Computed values

When VMoCu10 (C2/m) is calculated with MACE-MPA-0 (machine-learned potential) (remark: doubtful: the cell and its end members may not have kept one structure), the VCu5–MoCu5 mixing energy (Cmmm endmembers as reference) is -4.135 meV per atom.